{"compound": "ordered Cs₀.₂₅Rb₀.₇₅Cl", "space_group": "Pm3̄m, cubic", "method": "PBEsol+D3", "remark": "doubtful: it includes the strain energy of another functional's geometry", "energy relative to the composition-weighted average of CsCl and RbCl in their Fm3̄m forms [meV per atom]": 10.24}
{"compound": "ordered Cs₀.₇₅Rb₀.₂₅Cl", "space_group": "Pm3̄m, cubic", "method": "CHGNet 0.3.0 (machine-learned potential)", "energy relative to the composition-weighted average of CsCl and RbCl in their Fm3̄m forms [meV per atom]": 5.798}